{"formula": "Zr2Ta3Rh", "sg": "P63/mmc", "xc": "r2SCAN", "interband contribution to ε2 at 0.5 eV": 69, "interband contribution to ε2 at 0.75 eV": 47, "interband contribution to ε2 at 1 eV": 44, "interband contribution to ε2 at 1.25 eV": 40, "interband contribution to ε2 at 1.5 eV": 37, "interband contribution to ε2 at 2 eV": 30}